Computed values

monoclinic PuP2O6F2 in C2/m by r2SCAN+rVV10 -> principal EFG component Vzz at the P site 5.75 ×10²¹ V/m², P quadrupolar asymmetry parameter ηQ 0.02, principal EFG component Vzz at the F site 17.2 ×10²¹ V/m², F quadrupolar asymmetry parameter ηQ 0.03